Simulation summary

## a-Ga-Zn-O (cation ratio Ga:Zn = 1:5), Zn atom (bonded to 4 O; 3.97 Å from the defect) (the higher in coupling of 2 such) at an O vacancy (charge 0; the missing O was bonded to 1 Ga and 3 Zn; nearest metals Zn at 1.4 Å, Zn at 1.8 Å, Zn at 1.9 Å, Ga at 3.0 Å and Zn at 3.4 Å)
r2SCAN meta-GGA results
remark: such values missed their lab check; a learned potential made the glass; includes a lasting rearrangement of the glass
quadrupole coupling C_Q of ⁶⁷Zn: -11.5 MHz
field-gradient asymmetry η: 0.75

## non-crystalline In–Ga–Zn oxide with [In]:[Ga]:[Zn] = 2:1:3, Zn atom (bonded to 5 O at 1.95 to 2.14 Å), non-defective cell, melt-quench realization 6
LAK on r2SCAN geometries results
remark: such values missed their lab check; a learned potential made the glass
quadrupole coupling C_Q of ⁶⁷Zn: 10.0 MHz

## a-In-Zn-O (cation ratio In:Zn = 1:1), Zn atom (bonded to 4 O; 2.62 Å from the defect) at interstitial H (charge +1; as a hydroxyl; nearest metals Zn at 2.5 Å, Zn at 2.6 Å, Zn at 2.6 Å, In at 2.6 Å and In at 2.8 Å)
r2SCAN meta-GGA results
remark: such values missed their lab check; a learned potential made the glass
quadrupole coupling C_Q of ⁶⁷Zn: 24.9 MHz
field-gradient asymmetry η: 0.41

## a-In-Zn-O (cation ratio In:Zn = 1:3), Zn atom (bonded to 5 O at 1.93 to 2.41 Å), non-defective cell, melt-quench realization 6
r2SCAN with semicore states results
remark: such values missed their lab check; a learned potential made the glass
quadrupole coupling C_Q of ⁶⁷Zn: -26.5 MHz